First-principles data

monoclinic CoY3Si3 [C2/m], (010) surface, terminated by CoY3Si3 over CoY3Si3
functional: DFT (r2SCAN)
specific surface energy: 1.72 J/m²

monoclinic HgCu2SiTe2Se2 [C2], (100) surface, terminated by half a plane of Cu over Te
functional: r²SCAN+rVV10
specific surface energy: 0.42 J/m²

rhombohedral Ti3O2 [R-3c], (10-10) surface, terminated by Ti3O2 over Ti3O2
functional: DFT (r2SCAN)
specific surface energy: 2.05 J/m²

monoclinic CrYO4F [C2/m], (001) surface, terminated by O over Cr
functional: DFT (r2SCAN)
specific surface energy: 0.30 J/m²

Y5ScIn6 [Immm], (001) surface, ending in Y over YIn2
functional: DFT (r2SCAN)
specific surface energy: 0.92 J/m²

fcc lanthanum [Fm-3m], (110) surface, terminated by half a plane of La over La
functional: DFT (r2SCAN)
specific surface energy: 0.77 J/m²

tetragonal GaIr2Sc [P4/mmm], (111) surface, terminated by GaIr2Sc over GaIr2Sc
functional: DFT (r2SCAN)
specific surface energy: 1.77 J/m²

La2MgO4 [I4/mmm], (103) surface, ending in half a plane of O over O and La
functional: DFT (r2SCAN)
specific surface energy: 1.17 J/m²

AlB2-type Ga2Ba, (10-11) surface, terminated by Ga over Ba
functional: DFT (r2SCAN)
specific surface energy: 0.66 J/m²

Si7C [P-43m], (110) surface, ending in half a plane of Si over Si
functional: DFT (r2SCAN)
specific surface energy: 1.45 J/m²

tetragonal MgLaCa [P4/nmm], (101) surface, terminated by half a plane of Mg over CaLa
functional: DFT (r2SCAN)
specific surface energy: 0.70 J/m²

cubic IrInBa2O6 [Fm-3m], (110) surface, terminated by 2 O over Ba2InIrO2
functional: DFT (r2SCAN)
specific surface energy: 1.22 J/m²

apatite-type Mn3Ba5O12F, (0001) surface, terminated by half a plane of Ba over 3 O
functional: r²SCAN+U
specific surface energy: 0.48 J/m²

ScPt2Si [Cmcm], (001) surface, ending in half a plane of ScSi over Pt
functional: DFT (r2SCAN)
specific surface energy: 2.18 J/m²

C6H12CaMnO12 [C2/c], (31-1) surface, ending in H (out of CH4O) over H, HO (out of HO2), half a plane of H2O2, O (out of HO2), CH3O (out of CH4O) and O
functional: r²SCAN+U+rVV10
specific surface energy: 0.32 J/m²

tetragonal Tl6SCl4 [P4/mnc], (001) surface, terminated by half a plane of Cl over Tl
functional: r²SCAN+rVV10
specific surface energy: 0.41 J/m²

triclinic C6H8Ag2N4O6S [P-1], (11-1) surface, terminated by H (out of AgCHO) over HO (out of HO2), half a plane of H, CNO, half a plane of H, O (out of HO2), AgH, CH2N2SO, C, AgCO (out of AgCHO) and H
functional: r²SCAN+rVV10
specific surface energy: 0.35 J/m²

monoclinic potassium erbium tungstate [C2/c], (110) surface, terminated by O over 2 O
functional: DFT (r2SCAN)
specific surface energy: 0.73 J/m²

Ba2ZnMoO6 [Fm-3m], (110) surface, ending in 2 O over Ba2ZnMoO2
functional: DFT (r2SCAN)
specific surface energy: 0.91 J/m²

hexagonal BiCuCa [P63/mmc], (0001) surface, terminated by half a plane of Ca over CuBi
functional: r²SCAN+rVV10
specific surface energy: 0.94 J/m²

tetragonal Heusler SnFeRh2, (112) surface, terminated by SnFeRh2 over SnFeRh2
functional: DFT (r2SCAN)
specific surface energy: 1.47 J/m²

CsCu5Se3 [Pmma], (101) surface, ending in Cu over Se
functional: DFT (r2SCAN)
specific surface energy: 0.34 J/m²

Sr3Ta2O8 [C2/c], (001) surface, ending in half a plane of Sr over O, O, Ta, O, O, Sr, O, O, Ta, O, O, 2 Sr and O
functional: DFT (r2SCAN)
specific surface energy: 0.91 J/m²

orthorhombic barium zinc fluoride [Cmc21], (010) surface, terminated by F over F and Ba
functional: DFT (r2SCAN)
specific surface energy: 0.35 J/m²